Simulation summary

Task: estimate the DFT-PBEsol result for BaB₃C₅ (space group Amm2, No. 38).
Answer: formation enthalpy 0.02 eV/atom